Simulation summary

compound & case & method & remark & net Rh GPC at 200 °C [atoms/nm²] & net Rh GPC at 300 °C [atoms/nm²] \\
\hline
thermal ALD of Rh on Rh(111) from [RhCl(CO)2]2, then CH3CH2I, then H2 & doses: 10 Pa for 2 s then 100 Pa for 10 s then 100 Pa for 10 s, with 5 s purges & a mean-field microkinetic model on RPBE//rev-vdW-DF2 (worse than guessing on published processes) & this model missed its lab check; the model has no sink for the precursor's carbon, so any that stays limits growth; unlimited, CVD-like growth from an endless supply of gas & 14 & 540 \\